Computed values

formula; symmetry; system; functional; remark; lowest zone-center optical phonon frequency (negative if imaginary) [cm⁻¹]
Ba2ZnAgN; P4/mmm; -; HSE06 hybrid DFT; -; 45.25
Y2Co2Ga; Immm; -; DFT (PBEsol); -; 127.1
MgY3C; Pm-3m; at the lattice parameters of MgY3O; MACE-MPA-0 (machine-learned potential); -; 99.28
Au2Pt; Immm; -; HISS; -; 84.34
CsKGa2Pb2; P4mm; -; DFT (PBEsol); -; 27.84
PbTe3; P4/mmm; at the lattice parameters of SnTe3; HSE06 hybrid DFT; -; 33.33
PbGe2Si2; R3m; at the lattice parameters of SnGe2Si2; SevenNet-l3i5 (machine-learned potential); -; 25.87
Ba3FeNb2O9; P-3m1; -; MACE-MPA-0 (machine-learned potential); -; 78.20
Co2Fe3; C2/m; under biaxial strain of +2.4% in the (001) plane; r2SCAN meta-GGA; -; 159.4
MgLi5; P-62m; at the lattice parameters of MgSn5; DFT (PBEsol); -; 106.8
half-Heusler VNiSb; -; P = 2.5 GPa; HSE06 hybrid DFT; doubtful: the result may have an error that comes from the set-up or the analysis; -370.6
ZrAu4; I4/m; at the lattice parameters of TiAu4; PET-OMat-S (machine-learned potential); -; 86.30
nickel diselenide; P-3m1; +2.4% biaxial strain in (0001), no Poisson relaxation; vdW-DF-cx; -; 116.3
Sr3InO; Pm-3m; -; DFT (PBEsol); -; 84.26
Mo2Ag2Cu; I4mm; at 4 GPa; DFT (PBEsol); -; 86.30
magnesium selenate; I-4; -; r2SCAN meta-GGA; -; 101.0